DFT results

The reaction HfCp(NMe2)3 → C11H22HfN3* + H* (by C-H scission; HfCp(NMe2)3 = (cyclopentadienyl)tris(dimethylamido)hafnium) at a full inhibitor layer of (dimethylamino)dimethyl(octyl)silane (bound by SiMe2(nOct)(NMe2) → SiC12H28N* + ½ H2; 1.3 per nm²) on clean Cu(111) surface (1.48 nm² cell) was studied in r2SCAN+rVV10 (remark: the inhibitors move aside, over an unknown barrier), where its Bader atomic charge of the Cu atom taking part in the reaction, at the transition state equals 0.05 e, its Bader atomic charge of the C atom taking part in the reaction, at the transition state equals 0.56 e and its Bader atomic charge of the H atom taking part in the reaction, at the transition state equals -0.26 e.